Calculated properties

Sb substituting for Ca in RbCaH2F (space group P4/mmm) (1 in 6) was studied in MACE-MPA-0 (machine-learned potential), where its substitution energy E_sub equals 4.10 eV. Ga substituting for W in Ba3W2O9 (space group R-3c) (1 in 4) was studied in AM05 (remark: doubtful: it includes the strain energy of another functional's geometry), where its substitution energy E_sub equals 8.73 eV. Within PBEsol, trigonal PdPtNiTe6 (space group #149) (remark: doubtful: two programs disagree under PBEsol) is found to have an enthalpy of formation of -0.30 eV per atom. The (101) surface plane of tetragonal Ta5Rh4Pd (space group #123) (8.4 Å thick) was studied in vdW-DF-C09, where its electronic density of states near the Fermi level (within about 0.2 eV) equals 0.851 states/eV per atom. Within r²SCAN, the (11-20) surface of Hf6SnC (space group R-3) (4.2 Å film) is found to have a work function φ of 3.65 eV. Within r²SCAN, the (110) surface of W2MoGe3Si3 (space group I4mm) (4.6 Å film) (remark: doubtful) is found to have a work function φ of 4.62 eV. Within HSE06, the (10-10) surface plane of hexagonal Ca2Mg3Ag (space group #194) (15.8 Å thick) is found to have a computed energy gap of 0.00 eV. A chlorine atom occupying a sulfur lattice site (ClS) (site 3 of 4) in orthorhombic CuPbAsS3 (space group #31) (substituted fraction x = 1/12) was studied in MS0, where its total magnetic moment per cell equals 1 Bohr magnetons and its highest spin moment of any atom equals 0.321 Bohr magnetons. Within PBEsol, Mn substituting for Sc (site 2 of 5) in YSc5InN7 (space group R3m) (1 in 15) (remark: doubtful: the moment doesn't fit the electron count, so bands are partly filled on this k-mesh) is found to have a total magnetic moment per cell of 2.125 Bohr magnetons and a highest spin moment of any atom of 2.322 Bohr magnetons. MgAg4Al2 (space group R-3m) was studied in r²SCAN, where its electronic density of states near the Fermi level (within about 0.4 eV) equals 0.263 states/eV per atom. V substituting for S (4-fold site) in MgS2O7 (space group P-1) (1 in 8) was studied in MGGAC, where its total magnetic moment per cell equals 0.998 Bohr magnetons and its highest spin moment of any atom equals 0.703 Bohr magnetons. A niobium atom occupying a scandium lattice site (NbSc) (next to 10 Al and 3 Cu) in orthorhombic Sc2PdCuAl4 (space group #38) (substituted fraction x = 1/8) was studied in vdW-DF3-opt1, where its electronic density of states near the Fermi level (within about 0.4 eV) equals 0.417 states/eV per atom.